{"compound": "CaTlSeCl", "space_group": "R3m", "system": "using the CaTlSeBr cell parameters", "method": "LDA", "lowest optical phonon at the zone centre (negative if imaginary) [cm⁻¹]": 59.24}